Calculated properties

[HSE06-D3(BJ)//r2SCAN+rVV10] a-SiO2 slab with a surface OH concentration of 4.1 per nm², reaction O-H* + O-BH2* → (O)2BH* + H2 (later ligand exchange; following O-H* + BH3 → O-BH2* + H2; the grafted B is bonded to one O and one OH of the surface), simulation cell of area 1.45 nm² (remark: one patch of a glass that a learned potential made): computed gap between the highest occupied and lowest unoccupied levels of the unreacted thin slab (surface states included) = 6.57 eV, highest occupied level of the slab relative to the vacuum level before the reaction = -8.28 eV, pre-reaction slab LUMO (vs. vacuum) = -1.71 eV, computed thin-slab band gap including surface states at the transition state = 6.37 eV, computed HOMO–LUMO gap of the thin slab after reaction (including surface states, any gaseous by-product removed) = 7.44 eV, slab HOMO energy vs. vacuum after reaction (any gas-phase product removed) = -9.00 eV
[HSE06-D3(BJ)//r2SCAN+rVV10] otherwise bare AlN(0001) with a 2x2 array of Al adatoms, reaction Zn(C2H5)2(g) → ZnC2H5* + C2H5* (dissociative adsorption; ZnC2H5 goes to the Al adatom and C2H5 to the Al rest atom) at an adatom and the nearest rest atom (bare Al and bare Al), simulation cell of area 1.00 nm² (remark: its k-points omit Γ, so the gap may be too wide): computed gap between the highest occupied and lowest unoccupied levels of the unreacted thin slab (surface states included) = 1.88 eV, highest occupied level of the slab relative to the vacuum level before the reaction = -4.65 eV, pre-reaction slab LUMO (vs. vacuum) = -2.78 eV, computed thin-slab band gap including surface states with the products adsorbed = 1.39 eV
[HSE06-D3(BJ)//r2SCAN+rVV10] Ge(100)-(2×1), with one H on each dimer atom, etch step (*Ge)2(*GeH)GeCl + HF(g) → (*Ge)2GeClF + *GeH2 (HF breaking the Ge-Ge dimer bond), 1.28 nm² cell (remark: its k-points omit Γ, so the gap may be too wide): computed gap between the highest occupied and lowest unoccupied levels of the thin slab before reaction, including surface states = 1.75 eV, highest occupied level of the slab relative to the vacuum level before reaction = -5.42 eV, E_LUMO (slab, before reaction, vs. vacuum) = -3.67 eV, computed band gap of the thin slab at the transition state, including surface states = 1.55 eV, computed band gap of the thin slab with adsorbed products, including surface states = 1.84 eV
[HSE06-D3(BJ)//r2SCAN+rVV10] clean GaAs(110) surface, etch step (*As)(*Br)GaBr2 → the surface without it + GaBr3(g) (GaBr3 leaving; once the site has reacted with 3 Br2), in-plane cell area of 1.35 nm² (remark: its k-points omit Γ, so the gap may be too wide): computed gap between the highest occupied and lowest unoccupied levels of the thin slab before reaction, including surface states = 1.95 eV, highest occupied level of the slab relative to the vacuum level before reaction = -6.42 eV, E_LUMO (slab, before reaction, vs. vacuum) = -4.48 eV, computed HOMO–LUMO gap of the thin slab after the step (including surface states, any gaseous product removed) = 1.94 eV, slab HOMO energy vs. vacuum after reaction, with any gas-phase product removed = -5.92 eV, lowest unoccupied energy level of the slab relative to vacuum after the reaction step and removal of any gaseous product = -3.98 eV
[HSE06-D3(BJ)//r2SCAN+rVV10] Si(100)(2×1) with two H atoms per dimer (one on each Si), etch step H2O2(g) → H2O (near the surface, with no covalent bond to it) + O (on the site's neighbour Si and a further Si), with the surface's Si-Si and P-Si parted (the first reaction of H2O2 near the Si-Si back bond of (*Si)2(*SiH)SiH; doped with P; P in place of a subsurface Si, two bonds from the site), in-plane cell area of 1.18 nm² (remark: a state is metallic, and so sensitive to the k-mesh; its electronic state is in doubt; its k-points omit Γ, so the gap may be too wide): computed gap between the highest occupied and lowest unoccupied levels of the thin slab before reaction, including surface states = 0.00 eV, computed band gap of the thin slab at the transition state, including surface states = 0.04 eV
[HSE06-D3(BJ)//r2SCAN+rVV10] H-terminated Si0.5Ge0.5(100)-(2×1) with one H per dimer atom, etch step (*Si)GeH3 → *SiH + GeH2(g) (GeH2 leaving; once the site has reacted with 2 H2), before its 1.53 and 2.40 Å bonds break, the reacting Ge has bonded neighbors H at 1.53, 1.53, 1.54 Å and Si at 2.40 Å, simulation cell area 1.22 nm² (remark: its k-points omit Γ, so the gap may be too wide; may include the relief of strain in an etched pit; one random arrangement of the alloy): computed HOMO–LUMO gap of the thin slab after the step (including surface states, any gaseous product removed) = 2.23 eV, slab HOMO energy vs. vacuum after reaction, with any gas-phase product removed = -5.31 eV, lowest unoccupied energy level of the slab relative to vacuum after the reaction step and removal of any gaseous product = -3.07 eV
[HSE06-D3(BJ)//r2SCAN+rVV10] clean (110)-oriented InP surface, reaction H2S(g) → SH* + H* (dissociative adsorption; SH goes to the In atom and H to the P atom) at two top atoms that face each other across a trough (bare In and bare P), simulation cell of area 1.47 nm² (remark: its k-points omit Γ, so the gap may be too wide): computed gap between the highest occupied and lowest unoccupied levels of the unreacted thin slab (surface states included) = 2.37 eV, highest occupied level of the slab relative to the vacuum level before the reaction = -5.83 eV, pre-reaction slab LUMO (vs. vacuum) = -3.46 eV, computed thin-slab band gap including surface states at the transition state = 2.37 eV, computed thin-slab band gap including surface states with the products adsorbed = 2.30 eV
[HSE06-D3(BJ)//r2SCAN+rVV10] β-Si3N4(0001) with respective NH2 and NH surface densities of 6.0 and 6.0 nm⁻², reaction N-H* + N-Ti(NMe2)3* → (N)2Ti(NMe2)2* + HNMe2 (later ligand exchange; following N-H* + Ti(NMe2)4 → N-Ti(NMe2)3* + HNMe2; the grafted Ti is bonded to one NH of the surface), simulation cell of area 1.50 nm²: computed gap between the highest occupied and lowest unoccupied levels of the unreacted thin slab (surface states included) = 3.93 eV, highest occupied level of the slab relative to the vacuum level before the reaction = -4.82 eV, pre-reaction slab LUMO (vs. vacuum) = -0.89 eV, computed thin-slab band gap including surface states at the transition state = 3.60 eV
[HSE06-D3(BJ)//r2SCAN+rVV10] hydroxylated monoclinic-phase HfO2(-111) at 2.3 terminal plus 2.3 bridging OH per nm², reaction O-H* + Si3H8 → O-SiH2(SiH3)* + SiH4 (first ligand exchange), simulation cell of area 1.31 nm²: computed gap between the highest occupied and lowest unoccupied levels of the unreacted thin slab (surface states included) = 5.93 eV, highest occupied level of the slab relative to the vacuum level before the reaction = -7.75 eV, pre-reaction slab LUMO (vs. vacuum) = -1.82 eV, computed thin-slab band gap including surface states at the transition state = 3.59 eV, computed HOMO–LUMO gap of the thin slab after reaction (including surface states, any gaseous by-product removed) = 5.90 eV, slab HOMO energy vs. vacuum after reaction (any gas-phase product removed) = -7.56 eV